Calculated properties

| Compound | Space group | Functional | Mean Ba–neighbor distance (3 nearest neighbors) [Å] | Mean Sr–neighbor distance (3 nearest neighbors) [Å] |
|---|---|---|---|---|
| monoclinic BaSrZnO2Br2 | Cm | r2SCAN meta-GGA | 2.590 | 2.458 |